According to GGA-PBE, TiFe$_{2}$Pd in P4mm, no. 99 has a volume of 13.7 Å³/atom.
At the r²SCAN level, ordered ZnSe$_{0.2}$Te$_{0.8}$ in Imm2, no. 44 (+2.25% equibiaxial strain in (001)) shows an energy relative to the unstrained cell of 5.688 meV/atom and a mean in-plane stress, positive in tension of 1.461 GPa.
At the HSEsol level, Ca$_{3}$AsBi in Pm$\bar{3}$m, no. 221 shows a calculated band gap of 0.36 eV.
According to MACE-MPA-0 (machine-learned potential), FePtPd$_{2}$ in Fm$\bar{3}$m, no. 225 has a volume of 15.2 Å³/atom.
At the LDA level, CuAu-ordered Ga$_{0.5}$Al$_{0.5}$As shows a calculated smallest direct gap of 1.047 eV.
At the PET-OMat-S (machine-learned potential) level, Ti$_{5}$C$_{2}$N$_{3}$ in I4/mmm, no. 139 (under uniaxial strain of -3% in the [001] direction) shows an energy relative to the unstrained cell of 14.51 meV/atom and a uniaxial stress, positive in tension of -16.67 GPa.
According to HSE06@PBE, Mo4SSe7 in P3m1 (-1% biaxial strain in the (0001) plane) has a calculated band gap of 1.19 eV.
According to GGA-PBE, ScSr$_{2}$VO$_{6}$ in P4/mmm, no. 123 has a volume of 12.6 Å³/atom.